When an aluminum-for-zirconium substitution (Al_Zr) in monoclinic zirconia (P21/c) (charge +1, spin 1, about C1 symmetry, nucleus: O with 3 Zr at 2.15 to 2.23 Å, 2.6 Å from the atom with the most spin) is calculated with PBEsol on HSE06 geometries (remark: a lower, rearranged state exists), the ¹⁷O isotropic hyperfine coupling constant is -12.8 MHz, the anisotropic ¹⁷O hyperfine coupling constant b (A∥ = a + 2b) is -42.2 MHz, the nuclear quadrupole coupling constant of ¹⁷O is -7.90 MHz and the atomic spin population (Voronoi partitioning) is 0.554 electrons.
We ran DFT-HSE06 on the germanium self-interstitial (Ge_i) in germanium (net spin 0 μB at charge +2 and 1 μB at charge +1) (remark: one charge is never the lowest (negative U); one vibration describes it poorly; from an extrapolated curve; such barriers missed their lab check, and real ones can be far lower) and found that its height of the crossing point above the initial-state minimum in the configuration coordinate diagram, electron capture at q = +2 is 0.18 eV.
We ran B3LYP-D4/C-PCM on TS1 of Si(OSiH3)F2-OSiH3 + H2O (Si–O scission, H2SO4-assisted, aqueous, SiO2 cluster model) (3 further explicit waters, etchant at 1 mol/L, its parts already together, associative path; at this point: Si-O forms) and found that its Si-O bond distance (bond to the leaving group) is 1.611 Å, its absolute value of the imaginary frequency is 144 cm⁻¹, its length of the forming Si–O bond is 2.272 Å and its bond angle between the attacking and departing groups is 81 deg.
We ran ωB97M-V/C-PCM//B3LYP-D4 on the aqueous reaction H9FN6Si4 (SMILES F[Si]12N[SiH]3N[SiH](N[SiH](N3)N1)N2) + H2O → H11FN6OSi4 (SMILES N[SiH]1N[SiH]2N[SiH](N1)N[Si](O)(F)N2) (undissociated molecules at 1 mol/L in pure water, no explicit solvent) (remark: checked against only a few measurements) and found that its Gibbs free energy of reaction at 25 °C is -91.0 kJ mol⁻¹.